Computed values

When a surface Cu atom (bonded to H and 9 Cu, and to Si of the adsorbate; 0.1 Å above the adsorbate-free surface's top heavy atom) beside reacted SiHCl3 (split into Cl2HSi (on Cu) and Cl (on Cu)) on uncovered (111) face of copper (θ = 1.14 nm⁻²) is calculated with RPBE ΔSCF on r2SCAN+rVV10 geometries (remark: its lab check passed, but had no case like this; other products may be lower), the binding energy of the Cu 2p3/2 photoemission line (zero at the Fermi level, calibrated using one measured line) is 933.11 eV and the Cu 2p3/2 chemical shift referenced to the substrate's own Cu 2p3/2 line is 0.30 eV.